With r2SCAN+rVV10, we obtain for a shorted capacitor of tetragonal (P4mm) BaTiO3 (001) between Fe(001) electrodes (16 cation planes thick, ending in TiO2 below and BaO above, bcc Fe strained to fit the film, abrupt single-domain model, polarized away from the top interface, reached by spontaneous reversal from the opposite polarity) (remark: not checked against measurements) a relative change in out-of-plane lattice spacing from bulk to film center at the same in-plane lattice of -0.2 % and a bulk ⟨Δz⟩ (mean out-of-plane polar cation–anion offset) of 0.14 Å.